Simulation summary

hafnium zirconate (Pc), Sc<sub>Hf</sub>-Ti<sub>Hf</sub> complex, polar orthorhombic phase, Hf and Zr in alternate (001) planes, charge 0, spin 1/2, about C1 symmetry, nucleus: Zr with 7 O at 2.03 to 2.26 Å, 3.16 Å from the atom with the most spin | HSE06 hybrid DFT (remark: hardly checked against measurements for such a metal; a lower, rearranged state exists; the isotropic part lacks core polarization) | ⁹¹Zr dipolar hyperfine term T (A∥ = a<sub>iso</sub> + 2T) -0.21 MHz
monoclinic zirconium oxide, In<sub>Zr</sub>, charge 0, spin 1/2, about C1 symmetry, nucleus: Zr with 7 O at 2.09 to 2.20 Å, 2.09 Å from the atom with the most spin | DD-PBE0 on HSE06 geometries (remark: a lower, rearranged state exists; the isotropic part lacks core polarization) | ⁹¹Zr dipolar hyperfine term T (A∥ = a<sub>iso</sub> + 2T) -0.57 MHz
zirconium orthosilicate (I4<sub>1</sub>/amd), Y<sub>Zr</sub>-Vac<sub>O</sub> complex, charge 0, spin 1/2, about Cs symmetry, nucleus: Zr with 8 O at 2.11 to 2.28 Å, 3.66 Å from the atom with the most spin | HSE06 hybrid DFT (remark: this charge is never the stable one; the isotropic part lacks core polarization) | ⁹¹Zr dipolar hyperfine term T (A∥ = a<sub>iso</sub> + 2T) -2.29 MHz